{"compound": "RhN2", "space_group": "Pnnm", "system": "-0.8% uniaxial strain along [010]", "method": "PET-OMat-S (machine-learned potential)", "ΔE vs. the undeformed cell [meV per atom]": 1.066, "uniaxial tensile stress (negative in compression) [GPa]": -4.765}
{"compound": "Nb2W3", "space_group": "R-3m", "method": "PET-OMAD-S (machine-learned potential)", "remark": "without LO-TO splitting", "maximum zone-center phonon frequency (no LO-TO splitting) [cm⁻¹]": 238}
{"compound": "HfZr4Se5Te5", "space_group": "P3m1", "method": "DFT-HSE06", "density of states within about 0.4 eV of the Fermi energy [states/eV per atom]": 0.159}
{"compound": "CaPb2", "space_group": "R-3m", "method": "MACE-MPA-0 (machine-learned potential)", "C44 [GPa]": 19.92, "Voigt-Reuss-Hill Poisson ratio ν_VRH": 0.278, "aggregate compressional wave velocity V_P [km s⁻¹]": 2.587, "transverse elastic wave velocity in the polycrystal [km s⁻¹]": 1.434, "Debye temperature from elastic constants [K]": 145.2}
{"compound": "Au3AsSe4", "space_group": "P-43m", "method": "DFT (LDA)", "density of states within about 0.2 eV of the Fermi energy [states/eV per atom]": 0.512}
{"compound": "VF3", "space_group": "C2/m", "method": "DFT (LDA)", "maximum atom-resolved spin moment [Bohr magnetons]": 2.036}
{"compound": "Cs2Cu2Cd2Se3S", "space_group": "Cm", "method": "DFT-r2SCAN", "volume per atom [Å^3/atom]": 29.4}
{"compound": "Li4CoSn2S7", "space_group": "C2", "method": "rSCAN", "remark": "doubtful: it includes the strain energy of another functional's geometry", "formation energy per atom [eV per atom]": -0.99}
{"compound": "FeCu2Ga", "space_group": "Fm-3m", "system": "at 6 GPa", "method": "PBEsol+DMFT", "maximum PM-phase persistent d-shell moment [Bohr magnetons]": 2.170, "maximum equal-time d-shell moment [Bohr magnetons]": 2.468}
{"compound": "TaNb3AsP3", "space_group": "Cm", "system": "at 15 GPa", "method": "optB88-vdW", "density of states within about 0.2 eV of the Fermi energy [states/eV per atom]": 0.131}
{"compound": "CrB2", "space_group": "Cmmm", "system": "spins up-up-down-down", "method": "DFT-PBEsol", "total magnetic moment per atom [μ_B/atom]": 0.00}
{"compound": "RbCuC2", "space_group": "P4/mmm", "method": "DFT-HSE06", "formation energy per atom [eV per atom]": 0.24}